* Hf2ZnIn, (110) film, about 8 Å thick, with Al for the outermost In: HSE06 average DOS within approximately ±0.2 eV of the Fermi level 0.730 states/eV per atom
* La9In3C2 (P-3m1), neutral La vacancy (14-fold site), 28-atom cell, from the pure elements: HSE06 (remark: doubtful: it includes the strain energy of another functional's geometry) energy of formation 2.27 eV
* ZnRuMn₂N (P4/mmm, No. 123), Mg substitutional on Zn (Mg_Zn), site fraction 1/8: r2SCAN average DOS within approximately ±0.4 eV of the Fermi level 0.531 states/eV per atom, total spin magnetic moment of the cell 0.001 μ_B, maximum site-projected spin moment 3.197 μ_B
* La2ScPt3Si4 (P-4m2), neutral Sc-on-Pt antisite (4-fold site), 30-atom cell, from the pure elements: PBEsol energy of formation 1.79 eV
* Al₃Ag₄ (C2/m, No. 12), (110) facet, d_slab = 8.3 Å: EAM (force field) surface energy γ 1.16 J m-2
* Ga₂RuV₅ (P4̄m2, No. 115), neutral Ga-on-vanadium antisite defect (Ga_V) (site 1 of 2), pure-element reservoirs, 32-atom supercell: HSE06 (remark: doubtful: it includes the strain energy of another functional's geometry) energy of formation 0.10 eV
* TlCaBr₃, Na substitutional on Ca (Na_Ca) in a sheet, site fraction 1/6: HSE06 (remark: doubtful) conduction band minimum below the vacuum level 5.65 eV
* Ba₆PN₂ (P1̄, No. 2): r2SCAN average DOS within approximately ±0.4 eV of the Fermi level 0.514 states/eV per atom
* RbCaCl₃ (rubidium calcium chloride) (P4/mbm, No. 127): PBEsol V/N 29.3 Å^3/atom
* LaNa₂KCl₆ (R3, No. 146), Pb substitutional on Na (Pb_Na) (site 1 of 2), site fraction 1/6: PBEsol theoretical maximum gap around the Fermi energy 3.074 eV, theoretical energy gap between occupied and unoccupied states 0.859 eV
* Ta₃Se₄ (P6₃/m, No. 176): PBEsol average DOS within approximately ±0.4 eV of the Fermi level 0.362 states/eV per atom, polycrystalline shear modulus in the Voigt-Reuss-Hill approximation 52.09 GPa, aggregate Young's modulus Y (VRH) 131.0 GPa, single-crystal elastic constant C11 129.6 GPa, single-crystal elastic constant C12 43.82 GPa, single-crystal elastic constant C13 77.19 GPa
* Zn₃Ni₂Zr (P6/mmm, No. 191), neutral Zr vacancy defect (Vac_Zr), 36 atoms per supercell: LDA average DOS within approximately ±0.4 eV of the Fermi level 0.639 states/eV per atom